DFT results

ordered Zr0.8Ti0.2C (space group R-3m); DFT-PBEsol; density of electronic states g(E) within roughly 0.4 eV on either side of the Fermi level 0.168 states/eV per atom
A15 InNb3, Pd-on-In substitution (Pd_In), 1 of 8 replaced; DFT-r2SCAN; density of electronic states g(E) within roughly 0.4 eV on either side of the Fermi level 1.183 states/eV per atom
Nb8N (space group P42/mnm), F-on-N substitution (F_N), 1 of 4 replaced; DFT-PBEsol; density of electronic states g(E) within roughly 0.4 eV on either side of the Fermi level 0.851 states/eV per atom
AlPd5Hf (space group P4/mmm), Au-on-Pd substitution (Au_Pd) (12-fold site), 1 of 20 replaced; r2SCAN+rVV10; density of electronic states g(E) within roughly 0.4 eV on either side of the Fermi level 0.156 states/eV per atom